Computed values

[GAM] Hf3SiO8 (space group I-42m): volume = 10.8 Å³ per atom
[HISS+SOC] Mg3Sc6Hf2Ti (space group Cmmm): volume = 23.2 Å³ per atom
[DFT-HSE06] tetragonal FeCuP (space group P4/nmm, no. 129): volume = 11.9 Å³ per atom
[DFT-r2SCAN] cubic Ca6SnO8 (space group Fm-3m, no. 225), P = 3 GPa: volume = 14.1 Å³ per atom